Compound, Space group, Method, Result
trigonal manganese silicide (Mn31Si12), "P321, #150", r2SCAN meta-GGA, saturation magnetic polarisation J_s 0.050 T; spin polarization at the Fermi level 4 %
orthorhombic lithium thallium gold telluride (LiTl2AuTe2), "Ibam, #72", r2SCAN+rVV10, mean atomic volume 28.1 Å³ per atom